DFT results

PBE gives V2Rh3Ge in P63/mmc a net magnetic moment of 0.0 μB per atom. PBE predicts that rock-salt VN in Fm-3m (cell parameters taken from VO) has a net magnetic moment of 0.0 μB per atom. PBE predicts that Co4ZnGa11 in P2/m has a net magnetic moment of 0.0 μB per atom. r2SCAN gives CdNi3Mn4O12 in Im-3 a net magnetic moment of 0.3 μB per atom.